Mg3Cd2ZnO6 [P3m1, #156] | MACE-MPA-0+D3(BJ) (machine-learned potential) | formation energy: -2.03 eV/atom
C4H10F4GeS2 [P2_1/c, #14] | vdW-DF3-opt1 (remark: doubtful: it includes the strain energy of another functional's geometry) | formation energy: -0.74 eV/atom
Sc3Zr2N4 [R-3m] | PET-OMAD-S (machine-learned potential) | formation energy: -1.87 eV/atom
Hf4NbWN6 [Amm2, #38] | rev-vdW-DF2 (remark: doubtful: it includes the strain energy of another functional's geometry) | formation energy: -1.64 eV/atom
PbCdSe2 [P3m1, #156] | r2SCAN meta-GGA | formation energy: -0.60 eV/atom
Ag5Co2S4Br [Imm2, #44] | DFT (PBEsol) | formation energy: -0.07 eV/atom
CoPS [Pmn21] | RPA@r2SCAN | formation energy: -0.62 eV/atom
CaCu2GeSe4 [I-4] | r2SCAN meta-GGA | formation energy: -0.68 eV/atom
NdSBr [P4/nmm, #129] | DFT (PBEsol) | formation energy: -1.89 eV/atom
Ba5Se2I6 [C2/m, #12] | DFT-LDA (remark: doubtful: it includes the strain energy of another functional's geometry) | formation energy: -2.16 eV/atom
Zn2HgS3 [P1, #1] | DFT (PBEsol) | formation energy: -0.47 eV/atom
rhombohedral BaBiO3 [R-3, #148] | LAK (remark: doubtful: it includes the strain energy of another functional's geometry) | formation energy: -2.02 eV/atom
Sc3TaSn2 [P-3m1, #164] | PET-OMAD-S (machine-learned potential) | formation energy: -0.48 eV/atom
In4AlN4As [R3m, #160] | MACE-MPA-0 (machine-learned potential) | formation energy: -0.10 eV/atom
Ca2Ir4ZnGa3 [P-4m2, #115] | r2SCAN meta-GGA | formation energy: -0.58 eV/atom
In2Al6Sb5As3 [P3m1, #156] | PET-OMAD-S (machine-learned potential) | formation energy: -0.16 eV/atom
Cu3PTe4 [I-42m] | r2SCAN meta-GGA | formation energy: -0.04 eV/atom
LiSc4Ir2 [R-3m, #166] | r2SCAN meta-GGA | formation energy: -0.75 eV/atom
AuNi2In2 [I4mm, #107] | r2SCAN meta-GGA | formation energy: 0.06 eV/atom
Ta3Rh [Cmcm, #63] | r2SCAN meta-GGA | formation energy: -0.23 eV/atom
Mg6S4SeTe [Cm, #8] | DFT-LDA (remark: doubtful: it includes the strain energy of another functional's geometry) | formation energy: -1.35 eV/atom
Ag2MgCl2Br2 [Cmmm, #65] | r2SCAN meta-GGA | formation energy: -1.18 eV/atom
LiGaSnSe4 [Aem2, #39] | HSE06 hybrid DFT | formation energy: -0.71 eV/atom
CaLaPd2Si4 [Amm2, #38] | r2SCAN+rVV10 | formation energy: -0.78 eV/atom
MgGeZn2O4 [I-42m, #121] | r2SCAN meta-GGA | formation energy: -1.67 eV/atom
FeTi2Si2 [Immm, #71] | vdW-DF-cx (remark: doubtful: it includes the strain energy of another functional's geometry) | formation energy: -0.72 eV/atom
SrRu2Ga2 [I4/mmm] | HSE06 hybrid DFT (remark: doubtful: it includes the strain energy of another functional's geometry) | formation energy: -0.19 eV/atom
CAtN [R3m, #160] | rVV10 | formation energy: 0.40 eV/atom
Sr6MoW3O18 [R3, #146] | MS0 (remark: doubtful: it includes the strain energy of another functional's geometry) | formation energy: -2.73 eV/atom
Pd3TeSe5 [R3, #146] | rev-vdW-DF2 | formation energy: -0.31 eV/atom
Pd2B [P6_3/mmc, #194] | HSE06 hybrid DFT | formation energy: -0.21 eV/atom
Zr2Ta4Mo2Si3Ge [C2, #5] | PET-OMAD-S (machine-learned potential) | formation energy: -0.54 eV/atom